First-principles data

1. cesium cadmium neptunium sulfide (CsCdNpS3) (Cmcm, No. 63): r2SCAN+rVV10 magnetization M 0.00 μB/atom
2. samarium platinum germanide (SmPt2Ge2) (P4/nmm, No. 129): r2SCAN reflectance trough wavelength 500 nm, dip reflectivity R_dip 35 %
3. WMoC2 (Imm2): r2SCAN ρλ figure of merit along the worst transport axis 190 ×10⁻¹⁶ Ω m²
4. C13H6S12 (P-1, No. 2): r2SCAN+rVV10 shifted to the HSE06 gap static refractive index n(0) 2.15, electronic dielectric constant 4.63, refractive index at a wavelength of 589 nm 2.38, zero-frequency electronic birefringence Δn(0) 0.616, birefringence Δn at 589 nm 0.816, direct absorption onset at α = 1 μm⁻¹ 2.09 eV
5. KLiThTe3 (Cmcm): r2SCAN+rVV10 average volume of potassium atoms by Bader partitioning 23.0 Å^3, average volume of lithium atoms by Bader partitioning 3.8 Å^3, average volume of thorium atoms by Bader partitioning 24.0 Å^3, average volume of tellurium atoms by Bader partitioning 51.0 Å^3
6. intermetallic Sr2MgAg3 (Cm, No. 8): r2SCAN n(Ag 4d) per atom summed over filled states 9.9, normalized first moment of the occupied Ag 4d projected density of states about E_F -5.00 eV
7. intermetallic Nb6InSn (Amm2, No. 38): r2SCAN Re ε_r at 633 nm wavelength 0.19, imaginary permittivity ε″ at 633 nm 24
8. intermetallic MgVPt6 (P4/mmm, No. 123): r2SCAN Mg-site V_zz 0.27 ×10²¹ V/m², Mg quadrupolar asymmetry parameter η_Q 0.00, modulus of the magnesium nuclear quadrupole coupling e²Qq/h 1.31 MHz, highest Mg NQR frequency 0.393 MHz, V-site V_zz -2.02 ×10²¹ V/m², V quadrupolar asymmetry parameter η_Q 0.00
9. lead yttrium gallium chloride (PbYGaCl6) (P4_2nm, No. 102): r2SCAN shifted to the HSE06 gap + SOC static refractive index n(0) 1.93, electronic dielectric constant 3.71, refractive index at a wavelength of 589 nm 2.00, zero-frequency electronic birefringence Δn(0) 0.041, birefringence Δn at 589 nm 0.042, Abbe number (ν_d) 17
10. scandium magnesium titanium oxide (Sc2MgTiO) (P4/mmm, No. 123): r2SCAN reflectivity for light of wavelength 450 nm 49 %, reflectivity for light of wavelength 550 nm 44 %, reflectivity for light of wavelength 633 nm 48 %, reflectivity for light of wavelength 650 nm 49 %
11. intermetallic Sc2NiPdGa4 (Amm2, No. 38): r2SCAN Drude plasma frequency 4.09 eV, v_F,rms 5.16 ×10⁵ m/s, ρλ 15.9 ×10⁻¹⁶ Ω m², ħω_p,min 3.41 eV, largest principal plasma frequency 4.80 eV, ρλ product along the best axis 11.6 ×10⁻¹⁶ Ω m²
12. O2Se (P4_12_12, No. 92): r2SCAN effective mass of electrons 2.60 mₑ
13. intermetallic La2Pd3GaSn4 (P-4m2, No. 115): r2SCAN ε_2^inter(3 eV) 12, ε_2^inter(5 eV) 8.2
14. barium yttrium manganese oxide (Ba5Y8Mn4O21) (I4/m, No. 87): r2SCAN+U elastic stiffness C16 6.1 GPa
15. intermetallic Ba3Au4Zn2Al2 (P-3m1, No. 164): r2SCAN Ba 5d partial density of states at the Fermi level per eV per Ba atom 0.85, Au 5d partial density of states at the Fermi level per eV per Au atom 0.068, Zn 3d partial density of states at the Fermi level per eV per Zn atom 0.005, Al 3p partial density of states at the Fermi level per eV per Al atom 0.61
16. strontium platinum aluminum silicide (Sr2Pt4Al3Si) (P-4m2, No. 115): r2SCAN Sr-site V_zz 1.35 ×10²¹ V/m², Sr quadrupolar asymmetry parameter η_Q 0.46, modulus of the strontium nuclear quadrupole coupling e²Qq/h 9.94 MHz, highest Sr NQR frequency 1.63 MHz, Si-site V_zz -0.96 ×10²¹ V/m², Si quadrupolar asymmetry parameter η_Q 0.00